With harmonic transition-state theory on r2SCAN+rVV10//rev-vdW-DF2, we obtain for the reaction Mo(CH2CHCH2)Cp(CO)2* → Mo(CH2CHCH2)Cp(CO)* + CO* on Mo(110) precovered with 11.4 O per nm² (surface cell area 1.75 nm²) (remark: the same calculation in rev-vdW-DF2 missed its lab check on clean surfaces' barriers; the layer has a lower arrangement that the search missed; the layer rearranges into a higher form than its reference, and a lower one may exist; only an estimate, as no saddle converged; may be too fast, as any rise to the separated fragments isn't counted) a log10 of the unblocked reaction probability per gas-surface encounter at 300 °C (no blocking by the layer) of -0.5.
Calculations on the reaction Ir(Me-amd)(CO)2* → Ir(CH3NC(CH3)NCH2)(CO)2* + H* on Ir(111) precovered with 6.2 CH3 per nm² (1.61 nm² cell, Me-amd: N,N'-dimethylacetamidinate) with harmonic transition-state theory on RPBE//rev-vdW-DF2 (remark: may be too fast, as any rise to the separated fragments isn't counted) yield a log10 of the unblocked reaction probability per gas-surface encounter at 300 °C (no blocking by the layer) of -28.7.
With harmonic transition-state theory on r2SCAN+rVV10//rev-vdW-DF2, we obtain for N₂H₄* → NH₂NH* + H* on Ru(0001) with 1.3 2,3-dimethylbutadiene molecules per nm² preadsorbed (1.59 nm² cell, dmbd: 2,3-dimethylbutadiene) (remark: the same calculation in rev-vdW-DF2 missed its lab check on clean surfaces' barriers; any barrier to entering the layer is left out) a log10 of the unblocked reaction probability per gas-surface encounter at 300 °C (no blocking by the layer) of 0.0.